Computed values

[rev-vdW-DF2] Ir(acac)3 adsorbed on Ir(111) precovered with 1.2 acac per nm², 1.61 nm² cell, acac: acetylacetonate: shortest C-Ir distance (adsorbate C, surface Ir) = 2.15 angstrom, shortest O-Ir distance (adsorbate O, surface Ir) = 2.11 angstrom, d_max(C-C) within the adsorbate = 1.52 angstrom, d_max(Ir-O) within the adsorbate = 2.08 angstrom, d_max(C-O) within the adsorbate = 1.45 angstrom
[rev-vdW-DF2] CCCHCHCC adsorbed on the Al/Ir termination of IrAl(110): shortest C-Ir distance (adsorbate C, surface Ir) = 1.92 angstrom, shortest C-Al distance (adsorbate C, surface Al) = 2.22 angstrom, d_max(C-C) within the adsorbate = 1.45 angstrom, C–H bond length in the adsorbate = 1.09 angstrom